formula  space group  theory  electron effective mass m* [mₑ]
BaBiO(BO3)  Pnma  r2SCAN meta-GGA  0.79
Zr(SeO4)2  Pnma  r2SCAN meta-GGA  0.83
BaNd2PtO5  P4/mbm  r2SCAN meta-GGA  0.74
InGeO3  P-31m  r2SCAN meta-GGA  0.26